Simulation summary

1. CoNi$_{2}$Si$_{6}$ (C2/c, No. 15), (1 3 $\bar{1}$) surface plane, spin polarisation off: GGA-PBEsol surface energy per unit area 1.4 J/m²
2. HfZrAs$_{2}$ (R$\bar{3}$m, No. 166): r²SCAN volume per atom 20 A^3/atom
3. BiScS$_{3}$ (Pnma, No. 62): r²SCANh volume per atom 22 A^3/atom
4. Li$_{4}$AsSe$_{4}$I (I$\bar{4}$, No. 82), spin polarisation off: r²SCAN density 3.58 g/cc, atomisation energy per atom 2.99 eV atom⁻¹
5. Zr3Tl (Pm-3m): r²SCAN+rVV10 density 8.98 g/cc, atomisation energy per atom 5.25 eV atom⁻¹, density of states at the Fermi energy 0.725 per eV per atom
6. YTiTaO$_{6}$ (P3, No. 143), (01$\bar{1}$1) surface plane: r²SCAN surface energy per unit area 0.9 J/m²
7. PdGeO$_{4}$ (P2/m, No. 10): r²SCAN, at 300 K with vibrations r2SCAN volume at 300 K including vibrational effects 10.05 A^3/atom
8. HgZn$_{5}$Se$_{3}$S$_{3}$ (Pmm2, No. 25): r²SCAN shear modulus μ 29 GPa, Young's modulus (Y) 75 GPa